According to PET-OMat-S (machine-learned potential), fluorite-type SiO2 (space group Fm-3m) has a relative total energy (Ima2 phase taken as zero) of 1256 meV atom⁻¹.